Simulation summary

## α-cristobalite SiO2(101) with 4.9 single silanols per nm², C atom (in C12H31MoN4; bonded to 3 H and N; one of 4 alike) of the adsorbed product of the step O-H* + Mo(NtBu)2(NMe2)2 → O-Mo(NtBu)(NHtBu)(NMe2)2*, coverage 0.61 per nm²
r2SCAN on r2SCAN+rVV10 geometries results
remark: the product may have lower forms
Q_Bader of C (ground state): 0.43 e
final-state Bader charge of C, including the core-hole charge: -0.74 e
extra electrons in the adsorbate's Bader volumes with the core hole relative to the ground state (overestimate of charge transfer): 0.06
range of initial-state C 1s core-level shifts among like atoms (max − min): 0.46 eV